C10H26O6P2Sn (space group No. 2), p-type conduction by r²SCAN with spin–orbit coupling → maximum power factor divided by relaxation time at room temperature 4.4 ×10¹⁰ W/(m K² s), maximum power factor divided by relaxation time at 600 K 4.0 ×10¹⁰ W/(m K² s), maximum power factor divided by relaxation time at 900 K 3.2 ×10¹⁰ W/(m K² s)
SnZn2GeN4 (space group No. 31), p-type conduction by r²SCAN with spin–orbit coupling (remark: The undoped crystal's own electrons and holes change the coefficient by 10 μV/K or more up to 10¹⁸ per cm³ at 900 K, and the second set's often at heavier doping and lower temperature too. Those values hang on the gap, and on giving electrons and holes the same relaxation time. r2SCAN usually makes a gap too narrow. HSE06 gives these bands a gap of 1.94 eV) → peak thermoelectric power factor per relaxation time at room temperature for a thermopower magnitude of 100 μV/K or more 6.2 ×10¹⁰ W/(m K² s)
LiBa4CuO10C2 (space group No. 121), conduction electrons by r²SCAN with spin–orbit coupling → maximum power factor divided by relaxation time at room temperature 7.5 ×10¹⁰ W/(m K² s), maximum power factor divided by relaxation time at 600 K 13 ×10¹⁰ W/(m K² s), maximum power factor divided by relaxation time at 900 K 17 ×10¹⁰ W/(m K² s)
Sr2PtO3 (space group Immm), holes by r²SCAN with spin–orbit coupling (remark: The undoped crystal's own electrons and holes change the coefficient by 10 μV/K or more up to 10¹⁹ per cm³ at 600 K and up to 10²⁰ at 900 K, and the second set's often at heavier doping and lower temperature too. Those values, of which some even have their sign reversed, hang on the gap, and on giving electrons and holes the same relaxation time. r2SCAN usually makes a gap too narrow. HSE06 gives these bands a gap of 1.98 eV) → maximum power factor divided by relaxation time at room temperature 37 ×10¹⁰ W/(m K² s), maximum power factor divided by relaxation time at 600 K 54 ×10¹⁰ W/(m K² s), maximum power factor divided by relaxation time at 900 K 63 ×10¹⁰ W/(m K² s)
barium strontium magnesium antimonide (BaSrMgSb2) (space group No. 36), p-type conduction by HSE06 with spin–orbit coupling → maximum power factor divided by relaxation time at room temperature 3.9 ×10¹⁰ W/(m K² s), maximum power factor divided by relaxation time at 600 K 12 ×10¹⁰ W/(m K² s), maximum power factor divided by relaxation time at 900 K 20 ×10¹⁰ W/(m K² s)
BaTeS2 (space group Imm2), electrons by r²SCAN with spin–orbit coupling (remark: The undoped crystal's own electrons and holes change the coefficient by 10 μV/K or more up to 10¹⁸ per cm³ at 900 K, and the second set's often at heavier doping and lower temperature too. Those values hang on the gap, and on giving electrons and holes the same relaxation time. r2SCAN usually makes a gap too narrow. HSE06 gives these bands a gap of 1.64 eV) → peak thermoelectric power factor per relaxation time at room temperature for a thermopower magnitude of 100 μV/K or more 7.3 ×10¹⁰ W/(m K² s)
SnGe3Te4 (space group No. 160), conduction electrons by r²SCAN with spin–orbit coupling (remark: The undoped crystal's own electrons and holes change the coefficient by 10 μV/K or more up to 10¹⁸ per cm³ at 300 K, up to 10¹⁹ at 600 K and up to 10²⁰ at 900 K, and the second set's often at heavier doping and lower temperature too. Those values, of which some even have their sign reversed, hang on the gap, and on giving electrons and holes the same relaxation time. r2SCAN usually makes a gap too narrow. HSE06 gives these bands a gap of 0.17 eV) → peak thermoelectric power factor per relaxation time at room temperature for a thermopower magnitude of 100 μV/K or more 5.9 ×10¹⁰ W/(m K² s)
OsPS (space group P21/c), holes by HSE06 with spin–orbit coupling → maximum power factor divided by relaxation time at room temperature 32 ×10¹⁰ W/(m K² s), maximum power factor divided by relaxation time at 600 K 56 ×10¹⁰ W/(m K² s), maximum power factor divided by relaxation time at 900 K 66 ×10¹⁰ W/(m K² s)